Simulation summary

monolayer MoS2, with one top S in 16 missing, etch step CH3Cl(g) → CH3 (near the surface, with no covalent bond to it) + Cl (on 3 Mo) (CH3Cl breaking its C-Cl bond), 1.40 nm² cell / r2SCAN+rVV10 (remark: not checked against measurements) / adsorption energy of the pre-reaction complex (negative if exothermic): -0.29 eV / reaction energy ΔEr (product relative to isolated reactants): 0.23 eV / energy of the same dissociation from the separated reactants to its lowest product found, which may be bonded otherwise than in the equation: -0.16 eV